Computed values

When an In-on-Sn substitution in cassiterite (tin dioxide) (charge -1, no free-carrier scattering, 1e20 defects/cm³, averaged over directions) is calculated with PBEsol (partly with r2SCAN force constants) + T-matrix and Boltzmann transport (remark: the same calculation in r2SCAN missed its lab check on dopants that give free carriers; the defect's scattering is probably a little low), the lattice thermal conductivity reduction at 300 K is 6.0 % and the excess thermal resistivity at 300 K is 1.7 m K/kW.

We ran PBEsol (partly with r2SCAN force constants) + T-matrix and Boltzmann transport on a Si-on-Ga substitution in β-gallium oxide (#12) (tetrahedral Ga site, charge +1, no free-carrier scattering, 1e20 defects/cm³, averaged over directions) (remark: the same calculation in r2SCAN missed its lab check on dopants that give free carriers; the defect's scattering is probably a little low; probably a little high, from the phonon mesh) and found that its lattice thermal conductivity reduction at 300 K is 10 % and its excess thermal resistivity at 300 K is 6.6 m K/kW.

When a Mo-on-In substitution in bixbyite indium oxide (#206) (C2-symmetric In site, charge +3, no free-carrier scattering, 1e20 defects/cm³) is calculated with PBEsol (partly with r2SCAN force constants) + T-matrix and Boltzmann transport (remark: the same calculation in r2SCAN missed its lab check on dopants that give free carriers; the defect's scattering is probably a little low), the lattice thermal conductivity reduction at 300 K is 19 % and the excess thermal resistivity at 300 K is 19 m K/kW.

We ran PBEsol (partly with r2SCAN force constants) + T-matrix and Boltzmann transport on a Mo-on-Al substitution in AlAs (aluminum arsenide) (charge +1, 2 unpaired electrons, no free-carrier scattering, 1e20 defects/cm³) (remark: the same calculation in r2SCAN missed its lab check on dopants that give free carriers; the defect's scattering is probably a little low; leaves out scattering by the defect's spin or reorientation) and found that its lattice thermal conductivity reduction at 300 K is 53 % and its excess thermal resistivity at 300 K is 16 m K/kW.

When a Ge-on-As substitution in GaAs (gallium arsenide) (charge -1, no free-carrier scattering, 1e20 defects/cm³) is calculated with r2SCAN + T-matrix and Boltzmann transport (remark: this method missed its lab check on dopants that give free carriers; the defect's scattering is probably a little low; the change in the bonds probably reaches beyond the atoms calculated), the lattice thermal conductivity reduction at 300 K is 6.6 % and the excess thermal resistivity at 300 K is 1.7 m K/kW.

We ran r2SCAN + T-matrix and Boltzmann transport on oxygen vacancies in ZnInGaO$_{4}$ (indium gallium zinc oxide) (#160) (ordered model, (3 Ga + 1 Zn)-coordinated O site, charge +2, no free-carrier scattering, 1e20 defects/cm³, averaged over directions) (remark: this method missed its lab check on dopants that give free carriers; the defect's scattering is probably a little low; the change in the bonds probably reaches beyond the atoms calculated; the real, disordered material conducts heat much less well; probably a little high, from the phonon mesh; a lower structure may have been missed; this charge state may not be the stable one) and found that its lattice thermal conductivity reduction at 300 K is 20 % and its excess thermal resistivity at 300 K is 10 m K/kW.

We ran PBEsol (partly with r2SCAN force constants) + T-matrix and Boltzmann transport on a Pb-on-Al substitution in corundum (alumina) (charge +1, no free-carrier scattering, 1e20 defects/cm³, averaged over directions) (remark: the same calculation in r2SCAN missed its lab check on dopants that give free carriers; the defect's scattering is probably a little low; may not be converged in the phonon mesh) and found that its lattice thermal conductivity reduction at 300 K is 34 % and its excess thermal resistivity at 300 K is 14 m K/kW.

When a F-on-As substitution in cubic boron arsenide (#216) (charge -1, 1 unpaired electron, F relaxed off the site, no free-carrier scattering, 1e20 defects/cm³) is calculated with r2SCAN + T-matrix and Boltzmann transport (remark: this method missed its lab check on dopants that give free carriers; leaves out scattering by the defect's spin or reorientation), the lattice thermal conductivity reduction at 300 K is 93 % and the excess thermal resistivity at 300 K is 8.8 m K/kW.

When Fe on B's site in BN (F-43m) (charge +1, no free-carrier scattering, 1e20 defects/cm³) is calculated with r2SCAN + T-matrix and Boltzmann transport (remark: this method missed its lab check on dopants that give free carriers; the defect's scattering is probably a little low), the lattice thermal conductivity reduction at 300 K is 55 % and the excess thermal resistivity at 300 K is 1.5 m K/kW.

When substitutional Pt in cubic diamond (carbon) (charge +2, no free-carrier scattering, 1e20 defects/cm³) is calculated with r2SCAN + T-matrix and Boltzmann transport (remark: this method missed its lab check on dopants that give free carriers), the lattice thermal conductivity reduction at 300 K is 80 % and the excess thermal resistivity at 300 K is 1.7 m K/kW.

When a Sn-on-Ge substitution in rutile germanium dioxide (#136) (neutral, 1e20 defects/cm³, averaged over directions) is calculated with r2SCAN + T-matrix and Boltzmann transport (remark: this method missed its lab check), the lattice thermal conductivity reduction at 300 K is 14 % and the excess thermal resistivity at 300 K is 2.9 m K/kW.

When a Sb-on-C substitution in 4H-silicon carbide (#186) (4H polytype, hexagonal (h) C site, charge +1, no free-carrier scattering, 1e20 defects/cm³, averaged over directions) is calculated with r2SCAN + T-matrix and Boltzmann transport (remark: this method missed its lab check on dopants that give free carriers; the defect's scattering is probably a little low), the lattice thermal conductivity reduction at 300 K is 66 % and the excess thermal resistivity at 300 K is 4.5 m K/kW.

When a Ga-on-B substitution in zinc-blende boron phosphide (neutral, 1e20 defects/cm³) is calculated with r2SCAN + T-matrix and Boltzmann transport (remark: this method missed its lab check), the lattice thermal conductivity reduction at 300 K is 65 % and the excess thermal resistivity at 300 K is 3.9 m K/kW.

When a Ge-on-In substitution in InAs (indium arsenide) (charge +1, no free-carrier scattering, 1e20 defects/cm³) is calculated with HSE06 (partly with r2SCAN force constants) + T-matrix and Boltzmann transport (remark: the same calculation in r2SCAN missed its lab check on dopants that give free carriers; the defect's scattering is probably a little low), the lattice thermal conductivity reduction at 300 K is 21 % and the excess thermal resistivity at 300 K is 9.7 m K/kW.

We ran HSE06 (partly with r2SCAN force constants) + T-matrix and Boltzmann transport on a La-on-Hf substitution in monoclinic hafnium oxide (#14) (charge -1, no free-carrier scattering, 1e20 defects/cm³, averaged over directions) (remark: the same calculation in r2SCAN missed its lab check on dopants that give free carriers; the defect's scattering is probably a little low; the host's anharmonic force constants fit less well than usual) and found that its lattice thermal conductivity reduction at 300 K is 17 % and its excess thermal resistivity at 300 K is 15 m K/kW.

When interstitial Na in wurtzite AlN (P63mc) (charge +1, no free-carrier scattering, 1e20 defects/cm³, averaged over directions) is calculated with r2SCAN + T-matrix and Boltzmann transport (remark: this method missed its lab check on dopants that give free carriers; the defect's scattering is probably a little low), the lattice thermal conductivity reduction at 300 K is 38 % and the excess thermal resistivity at 300 K is 1.7 m K/kW.

We ran r2SCAN + T-matrix and Boltzmann transport on substitutional Er in Si (silicon) (charge -1, Er relaxed off the site, no free-carrier scattering, 1e20 defects/cm³) (remark: this method missed its lab check on dopants that give free carriers; rough, as an atom is too loosely held to be harmonic) and found that its lattice thermal conductivity reduction at 300 K is 79 % and its excess thermal resistivity at 300 K is 23 m K/kW.

When interstitial O in β-Si3N4 (P63/m) (neutral, 1e20 defects/cm³, averaged over directions) is calculated with HSE06 (partly with r2SCAN force constants) + T-matrix and Boltzmann transport (remark: the same calculation in r2SCAN missed its lab check; this method makes the pure crystal's conductivity far too high; a defect's relative effect may be much too large), the lattice thermal conductivity reduction at 300 K is 34 %.

When a Sn-on-Ge substitution in zinc-blende Ge$_{0.5}$Si$_{0.5}$ (ordered model, neutral, 1e20 defects/cm³) is calculated with PBEsol (partly with r2SCAN force constants) + T-matrix and Boltzmann transport (remark: the same calculation in r2SCAN missed its lab check; the real, disordered material conducts heat much less well), the lattice thermal conductivity reduction at 300 K is 41 % and the excess thermal resistivity at 300 K is 6.3 m K/kW.

We ran HSE06 (partly with r2SCAN force constants) + T-matrix and Boltzmann transport on a Co-on-Al substitution in zinc-blende aluminum phosphide (charge -1, 3 unpaired electrons, no free-carrier scattering, 1e20 defects/cm³) (remark: the same calculation in r2SCAN missed its lab check on dopants that give free carriers; the defect's scattering is probably a little low; leaves out scattering by the defect's spin or reorientation) and found that its lattice thermal conductivity reduction at 300 K is 39 % and its excess thermal resistivity at 300 K is 6.0 m K/kW.

We ran r2SCAN + T-matrix and Boltzmann transport on a Mn-on-In substitution in InP (indium phosphide) (charge -1, 5 unpaired electrons, no free-carrier scattering, 1e20 defects/cm³) (remark: this method missed its lab check on dopants that give free carriers; the defect's scattering is probably a little low; leaves out scattering by the defect's spin or reorientation; the change in the bonds probably reaches beyond the atoms calculated) and found that its lattice thermal conductivity reduction at 300 K is 43 % and its excess thermal resistivity at 300 K is 12 m K/kW.

We ran HSE06 (partly with r2SCAN force constants) + T-matrix and Boltzmann transport on a Mn-on-Ga substitution in GaN (gallium nitride) (neutral, 4 unpaired electrons, 1e20 defects/cm³, averaged over directions) (remark: the same calculation in r2SCAN missed its lab check; leaves out scattering by the defect's spin or reorientation; from a small supercell, whose images affect the defect strongly) and found that its lattice thermal conductivity reduction at 300 K is 59 % and its excess thermal resistivity at 300 K is 6.1 m K/kW.

We ran r2SCAN + T-matrix and Boltzmann transport on Mg on Ge's site in diamond-cubic Ge (Fd-3m) (charge -2, no free-carrier scattering, 1e20 defects/cm³) (remark: this method missed its lab check on dopants that give free carriers) and found that its lattice thermal conductivity reduction at 300 K is 41 % and its excess thermal resistivity at 300 K is 11 m K/kW.

We ran r2SCAN + T-matrix and Boltzmann transport on an Y-on-Ga substitution in GaP (gallium phosphide) (neutral, 1e20 defects/cm³) (remark: this method missed its lab check) and found that its lattice thermal conductivity reduction at 300 K is 68 % and its excess thermal resistivity at 300 K is 20 m K/kW.